Calculated properties

Compound, Symmetry, System, Theory, Remark, Result
4H-silicon carbide, -, "vacancy-fluorine pair (v_Si–F_i), at a hexagonal (h) Si lattice site, total spin moment 0 μB in the +1 charge state and 1 μB in the 0 charge state", HISS, the same atoms are lower as another defect; the spin is unsure, mass-weighted displacement ΔQ between the charge states (+1/0) 1.34 amu^½ Å; largest displacement of an atom between the charge states (+1/0) 0.24 Å
aluminum nitride, -, "arsenic incorporated on the nitrogen sublattice, total spin moment of 1 μB in the +1 charge state and 0 μB in the 0 charge state", DFT-HSE06, -, mass-weighted displacement ΔQ between the charge states (+1/0) 1.60 amu^½ Å; largest displacement of an atom between the charge states (+1/0) 0.23 Å
β-Ga2O3, C2/m, "Nb on Ga's site, on the Ga site with 6 O neighbours at a mean 2.00 Å, net spin 0 μB at charge +2 and 1 μB at charge +1", HISS, -, mass-weighted displacement ΔQ between the charge states (+2/+1) 1.89 amu^½ Å; largest displacement of an atom between the charge states (+2/+1) 0.12 Å
α-alumina, "R-3c, rhombohedral", "germanium-vacancy pair (Ge_Al–v_O), total spin moment of 0 μB in the +3 charge state and 1 μB in the +2 charge state, with a metastable structure in the +3 charge state", DFT-r2SCAN, one charge is never the lowest (negative U); the pair isn't bound at some charges, mass-weighted displacement ΔQ between the charge states (+3/+2) 2.79 amu^½ Å; largest displacement of an atom between the charge states (+3/+2) 0.28 Å
diamond cubic Si, Fd-3m, "Au on Si's site next to interstitial vanadium (V, which isn't a vacancy), net spin 1 μB at charge +1 and 2 μB at charge 0", DD-r2SCAN, may be a broken-symmetry spin state, mass-weighted displacement ΔQ between the charge states (+1/0) 1.25 amu^½ Å; largest displacement of an atom between the charge states (+1/0) 0.06 Å
gallium nitride, -, "lithium-zinc pair (Li_Ga–Zn_Ga), total spin moment of 1 μB in the 0 charge state and 2 μB in the -1 charge state, with a metastable structure in the 0 charge state", DFT-r2SCAN, may be a broken-symmetry spin state, mass-weighted displacement ΔQ between the charge states (0/-1) 0.81 amu^½ Å; largest displacement of an atom between the charge states (0/-1) 0.07 Å
alpha-quartz SiO2, P3221, "As on Si's site next to C on O's site, net spin 2 μB at charge +3 and 1 μB at charge +2, in a metastable form at charge +2", HISS, it has rearranged away from the named sites; one charge is never the lowest (negative U); the same atoms are lower as another defect; the spin is unsure; the pair isn't bound at some charges; an unsure charge correction, mass-weighted displacement ΔQ between the charge states (+3/+2) 4.15 amu^½ Å; largest displacement of an atom between the charge states (+3/+2) 0.41 Å
zinc oxide, -, "copper-vacancy pair (Cu_Zn–v_O), total spin moment of 1 μB in the 0 charge state and 0 μB in the -1 charge state", DFT-HSE06, one charge is never the lowest (negative U), mass-weighted displacement ΔQ between the charge states (0/-1) 4.60 amu^½ Å; largest displacement of an atom between the charge states (0/-1) 0.50 Å